First-principles data

Formula & System & Method & Remark & Result \\
\hline
a free-standing (001) film of 6 cation layers cut from polar orthorhombic (Pca21) ZrO2 & polar axis c, with 1 HF taken up on each face per 27 Å² cell, faces named by its polarization as cut & one-shot HSE06 on r2SCAN+rVV10 orbitals and geometries & not checked against measurements; the film left that phase as it relaxed, and what it became depends on the search; sensitive to the arrangement of H; the k-mesh can miss a band edge & ionisation energy (polarization's positive face) 8.30 eV; ionisation energy (polarization's negative face) 8.50 eV; electron affinity (polarization's positive face) 2.75 eV; electron affinity (polarization's negative face) 2.95 eV; calculated band gap (counting any surface states) 5.55 eV \\
Pca2_1 HfO₂ (100) slab in vacuum (6 cation layers) & polarization along c, H₂O adsorbed on both sides, 3 per side per 25 Å² surface cell & one-shot HSE06 on r2SCAN+rVV10 orbitals and geometries & this method missed its lab check; some molecules are loosely bound and turn easily; sensitive to the arrangement of H; the k-mesh can miss a band edge & ionisation energy (from the bulk band edge, face with the higher vacuum level) 7.19 eV; ionisation energy (from the bulk band edge, face with the lower vacuum level) 7.16 eV \\
a free-standing (100) film of 6 cation layers cut from monoclinic (P21/c) Hf0.5Zr0.5O2 & Hf and Zr in alternate planes, 2×1 cell, bare & r2SCAN+rVV10 & not checked against measurements; the k-mesh can miss a band edge & ionisation energy (mean of both faces) 7.53 eV; electron affinity (mean of both faces) 3.54 eV; calculated band gap (counting any surface states) 3.99 eV \\
free-standing (0001) film of 12 cation layers cut from layered hexagonal (P63/mmc) AlN & pristine surface, indexed using lattice parameters 3.3, 3.3 and 4.1 Å & one-shot HSE06 on r2SCAN+rVV10 orbitals and geometries & this method missed its lab check; the k-mesh can miss a band edge & ionisation energy (from the bulk band edge, mean of both faces) 5.59 eV \\
free-standing (100) film of 4 cation layers cut from body-centred tetragonal (P42/mnm) GaN & pristine surface, indexed using lattice parameters 5.5, 5.5 and 3.2 Å & one-shot HSE06 on r2SCAN+rVV10 orbitals and geometries & not checked against measurements; the k-mesh can miss a band edge & ionisation energy (mean of both faces) 6.37 eV; electron affinity (mean of both faces) 3.25 eV; calculated band gap (counting any surface states) 3.11 eV \\
free-standing α-Al₂O₃(0001) slab (corundum, R3̄c) with 12 cation layers & pristine surface, indexed using lattice parameters 4.8, 4.8 and 13.0 Å & one-shot HSE06 on r2SCAN+rVV10 orbitals and geometries & not checked against measurements; the k-mesh can miss a band edge & ionisation energy (mean of both faces) 7.48 eV; electron affinity (mean of both faces) 1.19 eV; calculated band gap (counting any surface states) 6.29 eV \\
cubic MgO (110) slab model (rock salt, Fm-3m, 9 cation layers, no substrate) & pristine surface & HSE06 on r2SCAN+rVV10 geometries & this method missed its lab check; the k-mesh can miss a band edge & ionisation energy (from the bulk band edge, mean of both faces) 6.36 eV \\
a free-standing (0001) film of 8 cation layers cut from layered hexagonal (P63/mmc) ZnO & indexed on a 3.4 × 3.4 × 4.4 Å cell, bare & one-shot HSE06 on r2SCAN+rVV10 orbitals and geometries & this method missed its lab check; the k-mesh can miss a band edge & ionisation energy (from the bulk band edge, mean of both faces) 6.69 eV \\